Calculated properties

At the r²SCAN level, Ac2HfS5 (Pnma, No. 62) shows a volume of 23.5 Å³/atom.
According to r²SCANh, Rb3La2AuS4 (P21/c, No. 14) has a volume of 32.4 Å³/atom.
At the r²SCAN level, Th3Ir3O11 (Pn-3, No. 201) shows a magnetic moment of 0.06 μB/atom.
According to r²SCAN, LuZr3N4 (Pm-3m, No. 221) has a bulk modulus of 246 GPa.
According to r²SCAN, a (111)-oriented Nb3Ag surface (Pm-3n, No. 223) has a work function of 3.85 eV.
According to r²SCAN, Fe4N3 (I4/mmm, No. 139) has a shear modulus of 118 GPa and a Young's modulus of 298 GPa.
According to HSE06, CuSc3SiS7 (P63, No. 173) has a theoretical least direct gap of 2.56 eV.
At the r²SCAN level, Co2SiB2 (Immm) shows a shear modulus of 111 GPa and a Young's modulus of 288 GPa.